r2SCAN meta-GGA predicts that Ga substituting for Mn in EuCu3Mn4O12 (space group Im-3) (1 in 8) (remark: not the ground state; doubtful) has a substitutional energy of 0.1 eV.

r2SCAN meta-GGA predicts that a neutral Fe-on-Co antisite in FeCoSi (space group P-62m) (27-atom cell) has a mean outward relaxation of the nearest neighbours around the defect of 0.079 Å and a max. displacement of host atoms of 0.187 Å.

mTASK gives a neutral S interstitial in Sr3SSe2 (space group P-3m1) (24-atom cell) a theoretical largest energy gap near the Fermi level of 4.015 eV and a theoretical energy separation between the highest filled and lowest empty states of 4.015 eV.

r2SCAN+SOC predicts that the TlCdSb (010) surface (space group Pnma) (thickness t = 9.9 Å) has a conduction band minimum below the vacuum level of 3.8 eV.

DFT (PBEsol) gives Sc$_6$InN$_7$ (space group I4/mmm) a formation energy of -1.7 eV atom⁻¹.

SOGGA gives the alpha-gallium dibromide (001) surface (thickness t = 5.0 Å) an ionisation energy of 6.5 eV.

r2SCAN meta-GGA gives rhodium replacing palladium in B2 PdCu (space group Pm$\bar{3}$m) (1-in-16 replacement) an a-axis lattice constant of 2.977 Å, an average bond length at the dopant site (8 nearest neighbors) of 2.564 Å and a per-atom volume change ΔV/V$_0$ of -0.239 %.

r2SCAN meta-GGA predicts that the VNiGa$_2$ (110) surface (space group P4/mmm) (thickness t = 3.8 Å) has a surface energy γ of 1.6 J m⁻².

MACE-MPA-0 (machine-learned potential) predicts that a neutral O interstitial in RbAgBr3 (space group I4/m) (30-atom cell, from the pure elements) has an E$_f$ of 0.5 eV.

N12-SX predicts that HgZn2S3 (space group Imm2) has a theoretical band-gap energy of 2.1 eV.

HSE06 hybrid DFT predicts that Ca$_6$SnSiO$_2$ (space group Pmma) has a theoretical band-gap energy of 0.4 eV.

DFT (PBEsol) gives the Ta$_2$Co (100) surface (space group I4/mcm) (thickness t = 9.1 Å) a theoretical band-gap energy of 0.0 eV. As measured, bulk Ta2Co (C16, I4/mcm) has a band gap of 0 eV (a metal, no gap).

HSE06 hybrid DFT predicts that the Y$_2$Sc$_4$Sn$_3$O$_2$ (101) surface (space group I4/mmm) (thickness t = 4.3 Å) (remark: doubtful: it includes the strain energy of another functional's geometry) has a surface energy γ of 1.2 J m⁻².

r2SCAN meta-GGA gives Ga$_6$AlInAs$_6$Sb$_2$ (space group Pm) a mean bond length at the Al site for 4-fold coordination of 2.521 Å and a mean bond length at the In site for 4-fold coordination of 2.656 Å.

BEEF-vdW predicts that the PdFeOTe (101) surface (space group P4/nmm) (thickness t = 10.5 Å) (remark: doubtful: the cells may differ in a second way, such as a distortion that only some of them made, so their differences needn't come from the stated change) has a net spin moment of 0.8 μ_B/atom.

DFT (PBEsol) predicts that Bi1 K2 Rb1 (space group P-6m2, no. 187) has a formation energy of -0.4 eV atom⁻¹.